Calculated properties

DFT-r2SCAN run on CuAu-type In₀.₅Ga₀.₅As, H interstitial defect next to an As-site vacancy, In and Ga in alternate (001) planes (the real alloy is mostly random), charge +2, C2v symmetry, atom: the defect's H, with 2 In as neighbours (remark: the structure may be metastable in r2SCAN) finished: bond angle In-H-In = 143 degrees